Computed values

BaZn2Sb2 in P-3m1, (11-20) surface, 6.8 Å film by r2SCAN -> ionization energy 3.61 eV